- Al(iPr-amd)Cl adsorbed on Al-terminated NiAl(100), iPr-amd: N,N'-diisopropylacetamidinate: rev-vdW-DF2 longest C-N bond length within the adsorbate 1.58 Å, Al-Cl bond length within the adsorbate 2.17 Å